{"compound": "RbS", "space_group": "Immm", "method": "r2SCAN+rVV10", "bulk modulus [GPa]": 17}
{"compound": "Sc3CNF2", "space_group": "#10", "method": "r2SCAN+rVV10", "bulk modulus [GPa]": 78}
{"compound": "LuY4Ag2Au3 intermetallic", "space_group": "#166", "method": "r²SCAN", "bulk modulus [GPa]": 87}
{"compound": "Co2VGa intermetallic", "space_group": "#225", "method": "r²SCAN", "bulk modulus [GPa]": 212}
{"compound": "ZrNb2O6 (zirconium niobium oxide)", "space_group": "#136", "method": "GGA-PBE", "bulk modulus [GPa]": 217}
{"compound": "RaThO3 (radium thorium oxide)", "space_group": "#62", "method": "r²SCAN", "bulk modulus [GPa]": 115}
{"compound": "LaIrZn intermetallic", "space_group": "#189", "method": "r²SCAN", "bulk modulus [GPa]": 98}
{"compound": "Ti3RhC2 (titanium rhodium carbide)", "space_group": "#194", "method": "r²SCAN", "bulk modulus [GPa]": 221}
{"compound": "EuNiP (europium nickel phosphide)", "space_group": "#194", "method": "r²SCAN", "bulk modulus [GPa]": 96}
{"compound": "Li4PtZnGe2 (lithium platinum zinc germanide)", "space_group": "#160", "method": "r²SCAN", "bulk modulus [GPa]": 72}
{"compound": "CuBe", "space_group": "Pm-3m", "method": "GGA-PBE", "bulk modulus [GPa]": 145}
{"compound": "A-type Gd2O3", "method": "r²SCAN", "bulk modulus [GPa]": 145, "experimental value": "Gd2O3 (C-type cubic, Ia-3): bulk modulus = 118 GPa (Birch-Murnaghan fit with B0' = 13.9, high-pressure XRD)"}